First-principles data

We ran rev-vdW-DF2 on RuH2(PF3)2 on Al-terminated RuAl(100) (remark: some starts fell apart, so it may be short-lived) and found that its shortest bond from adsorbate Ru to surface Al is 2.66 Å, its shortest bond from adsorbate Ru to surface Ru is 3.08 Å, its shortest bond from adsorbate H to surface Al is 1.82 Å, its Ru-P bond length within the adsorbate is 2.19 Å, its longest F-P bond length within the adsorbate is 1.60 Å and its Ru-H bond length within the adsorbate is 1.72 Å.